an isolated pair of neutral He and Zn atoms, lowest electronic state found, head-on collision, by centre-of-mass energy / scalar-relativistic LDA (remark: not checked against measurements) / distance of closest approach (at 1 eV): 1.731 Å / distance of closest approach (at 3 eV): 1.364 Å / distance of closest approach (at 10 eV): 1.039 Å / distance of closest approach (at 30 eV): 0.796 Å / distance of closest approach (at 100 eV): 0.553 Å / distance of closest approach (at 300 eV): 0.3697 Å
the reaction CH3CH2I* → CH2CH2I* + H* on Mo(110) / optB88-vdW//rev-vdW-DF2 (remark: not checked against measurements) / reaction energy (each species adsorbed separately): 0.39 eV
(001)-oriented ferroelectric BaTiO₃ film (P4mm) sandwiched between short-circuited TiC(001) electrodes, 17 cation planes thick, ending in TiO2, rock-salt TiC strained to fit the film, abrupt single-domain model, at the interface that the polarization points toward / r2SCAN+rVV10 (remark: not checked against measurements; the electrode is strained by up to 8.2%) / areal density of contacts from the film's Ti to the electrode's Ti: 25.4 per nm² / shortest length of contacts from the film's Ti to the electrode's Ti: 2.92 Å / mean length of contacts from the film's Ti to the electrode's Ti: 2.92 Å
amorphous In-Zn oxide (In:Zn = 2:1), Zn atom (neighbours O at 1.86, 1.98, 2.03 and 2.15 Å; H at 1.75 Å; nearest metal Zn at 3.04 Å; 1.75 Å from the defect) at interstitial H (charge 0; as H on metal; nearest metals Zn at 1.7 Å, In at 2.1 Å, Zn at 3.0 Å, Zn at 3.3 Å and In at 3.4 Å) / LAK on r2SCAN geometries (remark: a learned potential made the glass; the structure isn't a minimum in HSE06; the isotropic part lacks core polarization; this form is never the stable one in HSE06) / isotropic ⁶⁷Zn hyperfine coupling: -77.0 MHz / principal ⁶⁷Zn hyperfine value (smallest in size): -63.0 MHz / principal ⁶⁷Zn hyperfine value (middle in size): -68.0 MHz / principal ⁶⁷Zn hyperfine value (largest in size): -99.0 MHz
a shorted capacitor of tetragonal (P4mm) PbTiO3 (001) between Ir-ended IrAl(001) electrodes, 16 cation planes thick, ending in TiO2 below and PbO above, CsCl-type IrAl strained to fit the film, abrupt single-domain model, at the bottom electrode / PBEsol on r2SCAN+rVV10 geometries (remark: the same calculation in r2SCAN+rVV10 missed its lab check; the electrode is strained by up to 8.3%; carriers spilled into the film in r2SCAN+rVV10, so barriers and fields reflect a pinned band edge, not the interface; includes any change in the interface's bonding) / change in the electron barrier on polarization switching (pointing away from the electrode minus toward it): 0.86 eV
low-density non-crystalline InGaZnO₄ (mass density 5.24 g/cm³), Zn atom (bonded to 4 O; 2.70 Å from the defect) (the higher in coupling of 2 such) at interstitial H (charge +1; as a hydroxyl; nearest metals Zn at 2.7 Å, Zn at 2.7 Å, Zn at 2.7 Å, Zn at 3.5 Å and In at 3.8 Å) / r²SCAN (remark: such values missed their lab check; a learned potential made the glass) / quadrupole coupling C_Q of ⁶⁷Zn: 38.3 MHz / field-gradient asymmetry η: 0.43
H₂O + In(OH)₂(SbH₂)(H₂O) → In(OH)₃(H₂O) + SbH₃ (in water), 1 M undissociated species in pure water, implicit solvent only / DLPNO-CCSD(T)/CBS//B3LYP-D4 plus ωB97M-V/SMD solvation (remark: checked against only a few measurements) / Gibbs energy of reaction at 25 °C: 53.3 kJ/mol
the gas-phase dissociative electron attachment e⁻ + NbBr4 → NbBr3⁻ + Br / PBE0-D3(BJ)//ωB97X-D3(BJ) (remark: not checked against measurements) / thermochemical threshold energy at 0 K: 1.23 eV
orthorhombic CaIrSn₂ (Cmcm), r2SCAN cell and atomic positions, with b > c > a / r2SCAN+SOC + Boltzmann transport with a constant mean free path (remark: the same calculation in r2SCAN missed its lab check) / apparent carrier density from the size of the mean Hall coefficient at 295 K: 1.73 ×10²² cm⁻³ / Hall mobility at 295 K per nm of mean free path: 1.72 cm²/(V s)
zinc blende indium phosphide (F4̄3m), Cuᵢ, charge state +1, free-carrier scattering neglected / HSE06 (partly with r2SCAN force constants) + T-matrix and Boltzmann transport (remark: the same calculation in r2SCAN missed its lab check on dopants that give free carriers; the defect's scattering is probably a little low; rough, as it relaxed to another structure than r2SCAN's; that move may be an artifact of one k-point) / threshold defect concentration (lowering the lattice thermal conductivity at 300 K by 10%): 1.2e+18 cm⁻³ / threshold defect concentration (lowering the lattice thermal conductivity at 300 K by 50%): 3.8e+19 cm⁻³
self-trapped holes (peroxide, charge state +2) in amorphous In-Zn-O (In:Zn = 1:1), located within a few Å of an O atom contributing to the VBM, whose bonds were originally 1.91 and 1.95 Å to Zn and 2.09 Å to In / HSE06 (remark: a learned potential made the glass; not checked against measurements, and a related check on crystals missed; one site in one model) / transition level below conduction band (+2/0): 1.47 eV / transition level above valence band (+2/0): 0.53 eV
the transition state of the gas-phase silylation Rh(acac)3 + SiH4 → Rh(SiH3)(acac)2 + Hacac, singlet path; Hacac: acetylacetone (enol), acac: acetylacetonate / ωB97X-D3(BJ) / Rh-O distance (breaking bond): 2.01 Å / Rh-O Mayer bond order (breaking bond): 0.63 / H-Si distance (breaking bond): 1.79 Å / H-Si Mayer bond order (breaking bond): 0.21 / Rh-Si distance (forming bond): 2.43 Å / Rh-Si Mayer bond order (forming bond): 0.79